formula & space group & system & theory & remark & result \\
\hline
amorphous In-Ga-Zn-O (In:Ga:Zn = 2:1:3) & - & Ga atom (neighbours O at 1.85, 1.86 and 1.90 Å; H at 1.57 Å; nearest metal Zn at 3.03 Å; 1.57 Å from the defect) at an O vacancy holding one H (charge +1; as H on metal; the missing O was bonded to 1 Ga and 2 Zn; nearest metals Ga at 1.8 Å, Zn at 1.9 Å, Zn at 2.1 Å, Zn at 2.9 Å and Ga at 3.3 Å) & DFT-r2SCAN & such values missed their lab check; a learned potential made the glass & ⁷¹Ga quadrupole coupling constant (C_Q) 18.0 MHz; electric field gradient asymmetry parameter 0.84 \\
Ce-doped Zn2SnO4 (P4122), 6.25% Ce_Zn, 1.5×10²¹ cm⁻³ & - & ordered array of neutral impurities, 4 nearest-neighbor O, pure host's r2SCAN lattice, local symmetry 2, spin-orbit coupling neglected & HSE06 on r2SCAN geometries & not checked against measurements; one dopant per cell can't show mixed charge states & free electrons per dopant 1 \\
bare m-ZrO2(-111) surface & - & ordered monolayer of the phosphonic acid C11H25O4P (R-PO(OH)2 → RPO3H* + H*, R = 11-hydroxyundecyl, H* on a surface anion) & r2SCAN+rVV10 on rev-vdW-DF2 geometries & not checked against measurements; a small difference, which magnifies errors; at one density or more, a proton has passed between the heads, so the equation gives their average form; at one density or more, protons moved, so the layer isn't quite the equation's product & differential reaction energy per molecule from 2.25 to 4.51 molecules/nm² (negative = favorable) -2.9 eV \\
(100) surface of Si0.5Ge0.5 whose dimers each carry OH on silicon and H on germanium, on alternate sides of the row & - & etch step (*GeH)(*Si)2Si(OH) + HF(g) + HF(g) → (*GeH)(*Si)SiF(OH) + *SiH + HF(g) (HF breaking the Si-Si back bond, with a second HF as the proton's relay), initial coordination shell of Si: O at 1.66 Å, two Si at 2.35 and 2.36 Å, Ge at 2.47 Å, rupture of the 2.35 Å bond, supercell area 1.22 nm² & RPBE//r2SCAN+rVV10 & r2SCAN+rVV10 missed its lab check on barriers; one random arrangement of the alloy & Ea (from the adsorbed state) 1.59 eV; transition-state energy relative to the separated reactants 0.90 eV; E(TS) − E(adsorbed products) 1.14 eV \\
Ga2O3 in the amorphous phase & - & Ga atom (bonded to 4 O; 3.29 Å from the defect) (the lower in coupling of 2 such) at interstitial H (charge -1; as H on metal; nearest metals Ga at 1.6 Å, Ga at 1.8 Å, Ga at 3.3 Å, Ga at 3.3 Å and Ga at 3.4 Å) & LAK on r2SCAN geometries & such values missed their lab check; a learned potential made the glass; usually not the lowest form at this charge; the sign means little, as η is near 1 & ⁷¹Ga quadrupole coupling constant (C_Q) 12.8 MHz \\
MgZnO2 (Pmc21) with Ce on 3.12% of the Mg sites (6.6×10²⁰ cm⁻³) & - & ordered alloy, periodic array of neutral dopants, at the undoped r2SCAN lattice, no spin-orbit coupling & LAK on r2SCAN geometries & not checked against measurements & doping-induced valence band edge shift (aligned at the host cores) -0.019 eV; VBM spectral weight 95 %; atom-projected weight of Ce at the valence band edge EV 0.1 %; VBM spin splitting (minority − majority) 0.000 eV; shift of the conduction band minimum on doping, referenced to the host atomic cores -0.016 eV; spectral weight PKm(k) of the conduction band edge state 96 % \\
amorphous Ga-Zn mixed oxide with a molar Ga-to-Zn ratio of 1:2 & - & O atom (of a hydroxyl; neighbours Ga at 1.88 Å (which has 4 O), Zn at 1.98 Å (4 O); H at 1.037 Å; 1.04 Å from the defect) at interstitial H (charge +1; as a hydroxyl; nearest metals Ga at 2.3 Å, Zn at 2.4 Å, Ga at 2.4 Å, Ga at 2.6 Å and Zn at 2.7 Å), broadening width 1 eV, energies corrected to reproduce the experimental peak in ZnO & r2SCAN with half a core hole & such values missed their lab check; a learned potential made the glass & oxygen K-edge XAS onset (0.25 Mb cross-section threshold) 533.68 eV; normalized first moment of the O K-edge XAS spectrum over 528–548 eV 540.37 eV; O K-edge XANES peak energy (peak 1 of 2) 536.0 eV; position of the 2nd of 2 oxygen K-edge absorption peaks 541.7 eV \\
monoclinic HfO2(001) hydroxylated to 7.6 bridging OH/nm² & - & reaction O-H* + O-Sn(NMe2)3* → (O)2Sn(NMe2)2* + HNMe2 (later ligand exchange; following O-H* + Sn(NMe2)4 → O-Sn(NMe2)3* + HNMe2; the grafted Sn is bonded to two O and one OH of the surface), in-plane supercell area of 1.06 nm² & r2SCAN+rVV10 & this method missed its lab check on barriers & activation energy Ea 0.41 eV; E(TS) − E(adsorbed products) 1.12 eV; maximum rise in energy from any state to a later one on the full reaction and desorption profile 1.23 eV \\
NbC & Fm-3m & interstitial B, most stable site, B next to 3 C and 1 Nb, B taken from α-rhombohedral B & DFT-r2SCAN & not checked against measurements; the defect's cell may have distorted, which slightly raises its energy & heat of solution without zero-point correction 3.26 eV \\
O on N's site with added H near the interface of Al2O3 on GaN(0001) & - & 4.1 Å into the GaN from interface 1, the Ga face, (0001), of GaN against Al2O3 & DFT-r2SCAN & one site in one model; the passivant doesn't stay bonded at the defect; its depth differs with its charge; not checked against measurements & defect passivation energy with a reservoir of H2 molecules and a mid-gap Fermi level in GaN (negative for an exothermic reaction) 0.60 eV \\
amorphous Al2O3 film on amorphous In3GaZn2O8 & - & In atom (bonded to 4 O at 2.09 to 2.15 Å and 1 F at 2.24 Å; bonded to the added F; 0.7 Å into the amorphous Al2O3 from the interface) at an O vacancy with added F (charge +1; 1.2 Å into the amorphous In3GaZn2O8 from the interface) in a stack & HSE06 ΔSCF & atoms' shifts narrowly missed their lab check; one small model of the interface; includes this model's interface dipole & EB − ⟨EB⟩ for In 3d (average taken inside the amorphous In3GaZn2O8 without the defect) 1.15 eV \\
gaseous GeEt2 & - & name: diethylgermanium & G0W0@ωB97X-D3(BJ)//ωB97X-D3(BJ) & - & binding energy of occupied level 7 counted down from the HOMO, degenerate levels counted once 13.7 eV; binding energy of occupied level 8 counted down from the HOMO, degenerate levels counted once 14.6 eV; binding energy of occupied level 9 counted down from the HOMO, degenerate levels counted once 15.1 eV; binding energy of occupied level 10 counted down from the HOMO, degenerate levels counted once 15.9 eV; binding energy of occupied level 11 counted down from the HOMO, degenerate levels counted once 19.8 eV \\
corundum (Al2O3) & - & C–Si defect pair (C_O–Si_Al), charge +2, spin 1/2, about C1 symmetry, nucleus: Al with 5 O at 1.84 to 1.98 Å and 1 C at 2.09 Å, 2.09 Å from the atom with the most spin & DFT-HSE06 & - & ²⁷Al nuclear quadrupole coupling constant (NQCC) -3.52 MHz; asymmetry parameter η 0.68; N↑ − N↓ in the atom's Voronoi cell 0.028 electrons; atomic s spin population ρs (PAW sphere) 0.004 electrons; atomic p spin population ρp (PAW sphere) 0.010 electrons; d-orbital spin population in the atom's PAW sphere 0.007 electrons \\
niobium nitride Nb4N3 & I4/mmm, #139 & migration of the H interstitial, tunneling neglected, along the fastest diffusion direction, which lies in the (001) plane & PBEsol + harmonic transition-state theory on rescaled r2SCAN geometries and vibrations & not checked against measurements; a lower path may have been missed & log10 of the diffusion coefficient in m²/s at 100 °C -53.4; log10 of the diffusion coefficient in m²/s at 400 °C -31.8; log10 of the diffusion coefficient in m²/s at 800 °C -21.8; apparent activation energy of the diffusion coefficient at 400 °C 3.59 eV; log10 D0 (D0 in m²/s, T = 400 °C) -4.9 \\
adsorbed SiH2Cl2 on a bare monoclinic WO3 (001) surface & - & coverage 0.92 × 10¹⁴ cm⁻², molecular state & r2SCAN+rVV10 & at best metastable, as a reacted form is lower in r2SCAN+rVV10 & length of the shortest adsorbate-to-surface Cl-W bond 2.98 Å; largest Si-Cl bond length change upon adsorption 0.044 Å; largest Si-H bond length change upon adsorption -0.006 Å \\
AsH3 adsorbed on bare Ni(111) & - & coverage 1.20 per nm², intact & vdW-DF2 & at best metastable, as a reacted form is lower in r2SCAN+rVV10 & length of the shortest adsorbate-to-surface As-Ni bond 2.40 Å \\
isolated neutral Re–Tl atom pair & - & classical trajectories on the repulsive branch of the lowest potential curve found, Tl impinging on stationary Re, laboratory impact energy & scalar-relativistic r2SCAN & not checked against measurements & Sn at 210 eV 623 eV Å²; Sn at 629 eV 1220 eV Å²; Sn at 2098 eV 2400 eV Å²; Sn at 6293 eV 4210 eV Å² \\
tantalum silicide TaSi2 & P6222, #180 & La solute, chemical-potential range limited by precipitation of the pure elements or by vacancies forming spontaneously, without other compounds as competing phases & DFT-r2SCAN & this method missed its lab check & Ta-rich equilibrium activation enthalpy of diffusion via V_Si, with its most stable site as the zero of energy 1.32 eV; activation energy for Si-vacancy-mediated diffusion at equilibrium under Si-rich conditions, referenced to the most stable site 4.08 eV \\
the gas-phase silylation NbH3Cp2 + Si2H6 → NbH2(SiH3)Cp2 + SiH4 & - & - & r2SCAN-D4//ωB97X-D3(BJ) & not checked against measurements & 298 K reaction enthalpy -38.0 kJ/mol \\
amorphous In-Ga oxide (In:Ga = 1:5) & - & O atom (bonded to 3 Ga; 2.86 Å from the defect) at an O vacancy holding one H (charge -1; as H on metal; the missing O was bonded to 3 Ga; nearest metals Ga at 1.4 Å, Ga at 1.9 Å, Ga at 2.0 Å, Ga at 3.2 Å and Ga at 3.5 Å) & DFT-r2SCAN & such values missed their lab check; a learned potential made the glass; metals trap two of the electrons, and in HSE06 such forms are almost never as stable as charge +1 & ¹⁷O quadrupolar coupling constant C_Q 5.26 MHz; electric field gradient asymmetry parameter 0.46 \\
rutile (TiO2) & - & Mn substituting for Ti (Mn_Ti), total magnetic moment 4 μB for q = +1 and 3 μB for q = 0 & DD-r2SCAN & the same atoms are lower as another defect; depends on the cell's size & total mass-weighted distortion ΔQ (+1/0) 3.64 amu^½ Å; largest atomic displacement between the +1 and 0 charge states 0.25 Å \\
zinc-blende GaAs & F-43m, #216 & Na substituting for Ga (Na_Ga), charge -1, spin 1/2, about C3v symmetry, nucleus: Na with 4 As at 2.65 to 2.68 Å, part of the defect, 2.68 Å from the atom with the most spin & PBEsol on HSE06 geometries & the isotropic part lacks core polarization & ²³Na isotropic hyperfine coupling constant 8.35 MHz; ²³Na dipolar hyperfine coupling T (A∥ = a_iso + 2T) 6.66 MHz \\
second transition state in the aqueous oxidation of the Ge-Ge bond of Ge(OGeH3)3-GeH3 (a cluster model of germanium under its native oxide) by peracetic acid & - & 3 further explicit waters, etchant at 1 mol/L, multistep oxidation; at this point: Ge-O forms, Ge-Ge breaks, O-O breaks and 2 H transfers & ωB97M-V/SMD//B3LYP-D4 & - & Ge–Ge(leaving group) Wiberg bond index 0.63; net atomic charge of the germanium centre from intrinsic atomic orbitals 1.42 e; intrinsic atomic orbital (IAO) charge of the departing germanium 0.27 e \\
hexagonal La2O3 & - & Y–H defect pair (Y_La–H_i), in the q = +1 charge state & DFT-r2SCAN & such values missed their lab check & initial-state O 1s core-level binding energy shift relative to the pristine crystal for an atom 3.5 Å from the defect center 0.07 eV; initial-state O 1s core-level binding energy shift relative to the pristine crystal for an atom 3.8 Å from the defect center 0.10 eV; initial-state O 1s core-level binding energy shift relative to the pristine crystal for an atom 4.6 Å from the defect center 0.19 eV; initial-state O 1s core-level binding energy shift relative to the pristine crystal for an atom 5.1 Å from the defect center 0.18 eV; initial-state O 1s core-level binding energy shift relative to the pristine crystal for an atom 5.5 Å from the defect center 0.17 eV \\
vacancy-compensated Hf-doped zinc-blende Zn0.67Mg0.33O (Hf on 4.17% and vacancies on 4.17% of cation sites) & - & fully relaxed, single Zn28Mg16Hf2O48 SQS & HSE06 on r2SCAN+rVV10 geometries & not checked against measurements & valence band offset relative to the wurtzite phase (anion-aligned) 0.26 eV; CBM offset from the wurtzite phase with alignment at the anions -0.16 eV \\
bixbyite In2O3 & Ia-3, #206 & Mn substituting for In (Mn_In), indium site having 6 oxygen neighbours, mean distance 2.19 Å, excess of spin-up over spin-down worth 3 μB at charge +1 and 4 μB at charge 0, charge +1 relaxed to a metastable form & DD-r2SCAN & - & (+/0) CTL above the VBM 1.79 eV; (+/0) CTL below the CBM 1.73 eV \\
diamond (C) & - & substitutional Hf (Hf_C), charge +1, spin 1/2, about Cs symmetry, nucleus: C with 4 C at 1.51 to 1.55 Å, 2.19 Å from the atom with the most spin, mean of 2 alike & DD-PBE0 on HSE06 geometries & - & ¹³C Fermi contact term a 6.62 MHz; ¹³C anisotropic hyperfine parameter b (A∥ = a + 2b) 2.31 MHz; N↑ − N↓ in the atom's Voronoi cell 0.014 electrons \\
amorphous In-Ga-Zn-O (In:Ga:Zn = 3:2:1) & - & O atom (bonded to 3 In; 2.99 Å from the defect) at an O vacancy (charge +2; the missing O was bonded to 4 In; nearest metals In at 2.3 Å, In at 2.4 Å, In at 2.6 Å, In at 2.7 Å and Ga at 3.3 Å) & LAK on r2SCAN geometries & such values missed their lab check; a learned potential made the glass; the structure isn't a minimum in HSE06 & ¹⁷O quadrupolar coupling constant C_Q 4.66 MHz \\
amorphous In-Zn mixed oxide with a molar In-to-Zn ratio of 1:3 & - & Zn atom (neighbours O at 1.92, 2.02 and 2.03 Å; H at 1.64 Å; nearest metal Zn at 2.74 Å; 1.64 Å from the defect) at interstitial H (charge -1; as H on metal; nearest metals Zn at 1.6 Å, Zn at 1.7 Å, Zn at 2.7 Å, In at 2.9 Å and Zn at 3.2 Å) & HSE06 on r2SCAN geometries & such values missed their lab check; a learned potential made the glass; usually not the lowest form at this charge; includes a lasting rearrangement of the glass & zinc-67 quadrupolar coupling C_Q 23.2 MHz; electric field gradient asymmetry parameter 0.65 \\
amorphous In-Ga mixed oxide with a molar In-to-Ga ratio of 3:1 & - & O atom (bonded to 3 In and 1 Ga at 1.95 to 2.24 Å), sample 7, generated by quenching, no defect introduced & LAK on r2SCAN geometries & such values missed their lab check; a learned potential made the glass & ¹⁷O quadrupolar coupling constant C_Q 2.15 MHz \\
clean Si(100)-p(2×2) asymmetric-dimer surface after addition of 13.5 F/nm² & - & one impact of a neutral 25 eV Xe atom, incidence along the surface normal, impact parameter 0.72 Å with respect to F at height 1.0 Å and 1.81 Å with respect to Si at depth 0.2 Å, surface temperature 0 K, depth counted downward from the top host atom & r2SCAN molecular dynamics & one trajectory, not a mean & projectile–nearest-atom separation at 1.3 fs 3.59 Å; projectile–nearest-atom separation at 11.6 fs 2.99 Å; projectile–nearest-atom separation at 22.4 fs 2.39 Å; projectile–nearest-atom separation at 33.6 fs 1.98 Å; projectile–nearest-atom separation at 38.6 fs 1.94 Å; projectile–nearest-atom separation at 47.7 fs 2.07 Å \\
bare InP(110) & - & surface In atom (bonded to 3 P, and to N of the adsorbate; 0.1 Å below the adsorbate-free surface's top heavy atom) beside the adsorbed product of the step Ti(NMe2)4 → Ti(NMe2)3* + NMe2*, coverage 0.68 per nm² & PBEsol ΔSCF on r2SCAN+rVV10 geometries & its lab check passed, but had no case like this; its calibration, in a metal, may not carry over; the product may have lower forms & binding energy Eb of the indium 3d5/2 level with respect to the vacuum level of the surface without adsorbates (calibrated to one measured line) 448.85 eV \\